DFT results

Within r²SCAN on r²SCAN+rVV10 geometries, a C atom (in C6H12; bonded to H and 2 C, and to Ru of the surface; C-C 1.49 to 1.54 Å, C-surface Ru 2.17 Å) of reacted 3-hexyne (turned into C6H11 (with H from the slab, on H and Ru)) on Ru(0001) fully covered with fcc-site H (surface coverage 0.99 nm⁻²) (remark: other products may be lower) is found to have a ground-state Bader charge of C of -0.18 e, a final-state partial charge on C from Bader analysis, including the charge of the core hole of -1.02 e and a gain in QTAIM electron population of the adsorbate due to the core hole (exaggerates the charge transfer) of 0.83.